DFT results

We ran LDA on the (100) surface of tetragonal BaO2 (space group I4/mmm) (3.8 Å film) and found that its electron affinity is 1.0 eV.
When Mg4FeRh5 (space group P4/mmm, #123) is calculated with r2SCAN, the formation energy is -0.4 eV/atom.
We ran HISS on the BiGaO3 (010) surface (space group Pmc21, #26) (11.8 Å film) and found that its electron affinity is 3.5 eV.
When Pd substituting for Cu in stannite Cu2HgSiTe4 (space group I-42m) (12.5% Pd) is calculated with HSE06, the theoretical widest gap near the Fermi level is 0.516 eV and the theoretical gap between filled and empty levels is 0.000 eV.
When a neutral silicon vacancy defect in Co3Si (space group Pm-3m, #221) (32-atom cell) is calculated with PBEsol+DMFT, the largest lasting moment of a d shell in the paramagnet is 0.684 μB and the largest instantaneous moment of a d shell is 1.558 μB.
We ran LDA on a neutral uranium vacancy defect in UCo2Si2 (space group Fmmm, #69) (30-atom cell) and found that its density of states within about 0.4 eV of the Fermi level is 1.549 states/eV per atom, its spin polarisation near the Fermi level is 7.57 %, its net spin moment of the cell is 2.071 μB and its largest spin moment on one atom is 1.018 μB.
When the IrRhCoAl3 (110) surface (space group P4mm, #99) (4.2 Å film) is calculated with HSEsol, the net magnetic moment is 0.3 μB/atom.
When the (110) surface of Ta5Rh4Pt (space group P4/mmm) (8.0 Å film) is calculated with PBEsol, the work function is 4.6 eV.
We ran v2-sregTM on La5Pt2Sn (space group Fmmm) and found that its density of states within about 0.4 eV of the Fermi level is 1.091 states/eV per atom.
When a neutral bromine self-interstitial in ZrBr2I2 (space group C2/c, #15) (30-atom cell) is calculated with r2SCAN+D3(BJ), the theoretical widest gap near the Fermi level is 1.434 eV and the theoretical gap between filled and empty levels is 0.644 eV.
When Ca2Mg25Sc18Ru9 (space group Cmmm, #65) (middle pair) is calculated with HSE06, the density of states within about 0.4 eV of the Fermi level is 0.346 states/eV per atom.
We ran HSE06 on the matlockite-type BaFI (100) surface (space group P4/nmm, #129) (11.5 Å film) and found that its ionization energy is 5.8 eV.